| formula | space group | case | theory | metastable transition level above valence band (+2/+1) [eV] |
|---|---|---|---|---|
| IGZO (InGaZnO₄) | P2/m | V_O–Hᵢ center, an ordered alloy | DFT (r2SCAN) | 0.04 |